Computed values

DFT-PBEsol gives Li2AgBi (space group Fm-3m) a formation energy of -0.35 eV per atom. rSCAN predicts that AgCuSnBi (space group P3m1, trigonal) (remark: doubtful) has a mean magnitude of the group velocity on the Fermi surface of 8.945 10⁵ m/s. DFT (LDA) gives Ge5SiN8 (space group F-43m) (+1% uniaxial strain along [001]) a CBM effective mass of 0.37 mₑ. PET-OMat-S (machine-learned potential) gives Sc2GaYN4 (space group Imm2) a volume per atom of 12.1 Å3/atom. DFT-PBE gives low quartz (silica) a theoretical energy band gap of 5.67 eV. When it is measured, the band gap is 9.0 eV (quartz, approximate). r2SCAN+D4 predicts that AlSb (space group F-43m) has an orientationally averaged effective hole mass (harmonic average) of 0.202 mₑ. As measured, AlSb (F-43m) has a hole mass of 0.4 m_e. DFT-r2SCAN predicts that HfTi$_{2}$SiO$_{8}$ (space group Pmmm, orthorhombic) (at 7.5 GPa) has a CBM effective mass of 1.06 mₑ. DFT-PBEsol predicts that LaCrGe$_{3}$ (space group P6$_{3}$/mmc, hexagonal) (no spin) has a mean density of states in a window of roughly ±0.2 eV centred on E$_{F}$ of 0.734 states/eV per atom.